First-principles data

Crystal & Case & Method & Remark & Result \\
\hline
amorphous InGaZnO4 (cooled at 3 K/ps) & O atom (bonded to 1 In, 1 Ga and 2 Zn; 2.47 Å from the defect) at interstitial H (charge -1; as a hydroxyl; nearest metals In at 2.5 Å, Zn at 2.6 Å, In at 2.6 Å, Ga at 2.8 Å and Zn at 2.8 Å) & LAK on r²SCAN geometries & such values missed their lab check; a learned potential made the glass; it may ionize in a larger cell; metals trap two of the electrons, and in HSE06 such forms are almost never as stable as charge +1 & nuclear quadrupole coupling constant C_Q of ¹⁷O 3.11 MHz \\
amorphous In-Zn oxide (In:Zn = 1:1) & O atom (bonded to 1 In and 3 Zn at 1.93 to 2.12 Å), defect-free, quenched sample 3 & HSE06 on r²SCAN geometries & such values missed their lab check; a learned potential made the glass & nuclear quadrupole coupling constant C_Q of ¹⁷O 2.96 MHz \\
a-In–Ga–Zn–O with cation ratio In:Ga:Zn = 1:3:2 & O atom (bonded to 1 In, 1 Ga and 2 Zn; 2.93 Å from the defect) at an O vacancy holding one H (charge +1; as H on metal; the missing O was bonded to 1 In, 1 Ga and 1 Zn; nearest metals Zn at 1.7 Å, Ga at 2.0 Å, In at 2.6 Å, Ga at 3.1 Å and Ga at 3.2 Å) & HSE06 on r²SCAN geometries & such values missed their lab check; a learned potential made the glass & nuclear quadrupole coupling constant C_Q of ¹⁷O -2.50 MHz \\
amorphous ternary oxide containing gallium and zinc in a mole ratio of 1 to 2 & O atom (bonded to 2 Ga and 1 Zn at 1.83 to 1.96 Å), quenched structure 2, no defects & LAK on r²SCAN geometries & such values missed their lab check; a learned potential made the glass & nuclear quadrupole coupling constant C_Q of ¹⁷O 5.34 MHz \\
a-In–Ga–Zn–O with cation ratio In:Ga:Zn = 3:1:1 & O atom (bonded to 4 In and 1 Ga; to 3 In and 1 Ga without the defect; 3.34 Å from the defect) at interstitial H (charge -1; as a hydroxyl; nearest metals Ga at 2.5 Å, In at 2.7 Å, In at 3.0 Å, In at 3.0 Å and In at 3.3 Å) & r2SCAN & such values missed their lab check; a learned potential made the glass; it may ionize in a larger cell; metals trap two of the electrons, and in HSE06 such forms are almost never as stable as charge +1; includes a lasting rearrangement of the glass; the sign means little, as η is near 1 & nuclear quadrupole coupling constant C_Q of ¹⁷O -1.75 MHz; EFG asymmetry parameter η 0.98 \\
amorphous In-Ga-Zn oxide (In:Ga:Zn = 10:1:1) & O atom (bonded to 3 In; 3.19 Å from the defect) at interstitial H (charge +1; as a hydroxyl; nearest metals In at 2.6 Å, In at 2.6 Å, In at 3.0 Å, In at 3.1 Å and In at 3.2 Å) & r2SCAN & such values missed their lab check; a learned potential made the glass; includes a lasting rearrangement of the glass & nuclear quadrupole coupling constant C_Q of ¹⁷O -4.12 MHz; EFG asymmetry parameter η 0.84 \\
amorphous ternary oxide containing indium and gallium in a mole ratio of 1 to 2 & O atom (neighbours Ga at 1.82 Å (which has 4 O), Ga at 1.87 Å (5 O), Ga at 2.10 Å (5 O); 2.42 Å from the defect) at an O vacancy holding one H (charge -1; as H on metal; the missing O was bonded to 4 Ga; nearest metals Ga at 1.7 Å, Ga at 2.0 Å, Ga at 2.2 Å, Ga at 2.2 Å and Ga at 3.3 Å) & LAK on r²SCAN geometries & such values missed their lab check; a learned potential made the glass; it may ionize in a larger cell; metals trap two of the electrons, and in HSE06 such forms are almost never as stable as charge +1 & nuclear quadrupole coupling constant C_Q of ¹⁷O 5.85 MHz; EFG asymmetry parameter η 0.23 \\
amorphous ternary oxide containing gallium and zinc in a mole ratio of 2 to 1 & O atom (bonded to 2 Ga and 1 Zn; 3.95 Å from the defect) at an O vacancy (charge +2; the missing O was bonded to 2 Ga and 1 Zn; nearest metals Zn at 2.6 Å, Ga at 2.9 Å, Ga at 3.0 Å, Ga at 3.1 Å and Ga at 3.2 Å) & LAK on r²SCAN geometries & such values missed their lab check; a learned potential made the glass & nuclear quadrupole coupling constant C_Q of ¹⁷O 4.68 MHz \\